With r2SCAN molecular dynamics, we obtain for the recoil ejection of SiF2 from the surface of (2×1)-reconstructed Si(100) surface with one H per dimer atom, to which 1.7 HF per nm² are then added (5.86 eV center-of-mass recoil of SiF2 along the outward normal, with its Si atom 1.38 Å below the highest atom and 2 Si-Si bonds to the substrate, cell area 1.18 nm², T = 0 K, one trajectory) a normal kinetic energy of SiF2 at 13.3 fs of 4.97 eV, a normal kinetic energy of SiF2 at 26.8 fs of 3.43 eV, a normal kinetic energy of SiF2 at 46.3 fs of 1.66 eV, a normal kinetic energy of SiF2 at 77.8 fs of 0.41 eV, a normal kinetic energy of SiF2 at 136.3 fs of 0.21 eV and a normal kinetic energy of SiF2 at 200.8 fs of 0.21 eV.